- Co3Pd2Ni3 (P3m1): SevenNet-l3i5 (machine-learned potential) elastic constant C44 59.37 GPa, Poisson's ratio (Hill average) 0.368
- CsRbCa2Bi2 (P4mm): DFT-LDA elastic constant C44 5.59 GPa, Poisson's ratio (Hill average) 0.294, longitudinal speed of sound in a polycrystal 2.571 km/s, transverse speed of sound in a polycrystal 1.388 km/s, elastic Debye temperature 133.8 K
- AgBGeO4 (I-4): MACE-MPA-0+D3(BJ) (machine-learned potential) elastic constant C44 24.28 GPa, Poisson's ratio (Hill average) 0.373, longitudinal speed of sound in a polycrystal 5.643 km/s, transverse speed of sound in a polycrystal 2.541 km/s, elastic Debye temperature 370.5 K
- TaCoAl2 (P4/mmm): PET-OMat-S (machine-learned potential) elastic constant C44 122.6 GPa, Poisson's ratio (Hill average) 0.269, longitudinal speed of sound in a polycrystal 5.703 km/s, transverse speed of sound in a polycrystal 3.205 km/s, elastic Debye temperature 439.1 K
- SrLa2 (P-3m1): SevenNet-0 (machine-learned potential) elastic constant C44 3.65 GPa, Poisson's ratio (Hill average) 0.392, longitudinal speed of sound in a polycrystal 2.417 km/s, transverse speed of sound in a polycrystal 1.019 km/s, elastic Debye temperature 98.36 K
- CdSiSb2 (I-42d): PET-OMat-S+D3(BJ) (machine-learned potential) elastic constant C44 25.22 GPa, Poisson's ratio (Hill average) 0.320, longitudinal speed of sound in a polycrystal 3.765 km/s, transverse speed of sound in a polycrystal 1.938 km/s, elastic Debye temperature 208.0 K
- BeHgS2 (I-42d): MACE-MPA-0+D3(BJ) (machine-learned potential) elastic constant C44 47.05 GPa, Poisson's ratio (Hill average) 0.325, longitudinal speed of sound in a polycrystal 4.465 km/s, transverse speed of sound in a polycrystal 2.273 km/s, elastic Debye temperature 285.9 K
- TaCu5 (P4/mmm): EAM (force field) elastic constant C44 81.14 GPa, Poisson's ratio (Hill average) 0.356, longitudinal speed of sound in a polycrystal 4.044 km/s, transverse speed of sound in a polycrystal 1.911 km/s, elastic Debye temperature 274.4 K